a-SiO2 (F coverage: 4.1 nm⁻²), reaction F* + aniline → NHPh* + HF, A = 1.45 nm² per cell by r2SCAN+rVV10 (remark: this method missed its lab check on barriers; one patch of a glass that a learned potential made; the slab has a lower form) -> activation barrier relative to the adsorbed state 1.42 eV, saddle-point energy relative to the isolated reactants 0.71 eV
mono-Cl-terminated Si(100)-(2×1) (one Cl bonded to each dimer atom), etch step (*Si)GeCl3 + Cl(g) → *Si• + GeCl4(g) (Cl• breaking the last Ge-Si back bond, from the Ge side; once the site has reacted with 2 Cl2; Ge in place of the reacting Si atom), surface area of 1.18 nm² per cell by HSE06-D3(BJ)//r2SCAN+rVV10 (remark: this method missed its lab check on barriers; a lower path may exist; includes the strain of a crowded layer; semilocal DFT tends to lower or remove radicals' barriers) -> Ea from the adsorbed state 0.57 eV
NH2/NH-terminated β-Si3N4(0001) (6.0 and 6.0 nm⁻², respectively), etch step (*N)2SiF2 + H(g) → (*N)SiF2• + *NH (H• breaking the Si-N back bond, from the N side; once the site has reacted with 1 HF; the site also has a dative bond to *NH2), surface area of 1.50 nm² per cell by HSE06-D3(BJ)//r2SCAN+rVV10 (remark: this method missed its lab check on barriers; semilocal DFT tends to lower or remove radicals' barriers) -> Ea from the adsorbed state 0.54 eV, ΔETS (relative to the separated reactants) 0.60 eV, overall energy barrier (largest energy rise from any state to any later state) 0.60 eV
otherwise clean Si(001)-2×1 with one Ge atom occupying the closest equivalent top site that is not bonded to the site, reaction SiH2* → SiH* + H* (decomposition of an adsorbed fragment; the group's H moves to a surface Si atom that is bonded to its site) bridging neighbouring atoms of two dimers in one row (Si and Si), A = 2.36 nm² per surface cell by rev-vdW-DF2//r2SCAN+rVV10 (remark: r2SCAN+rVV10 missed its lab check on barriers; the reference surface relaxed to a lower form) -> activation energy 0.75 eV, backward reaction barrier 0.75 eV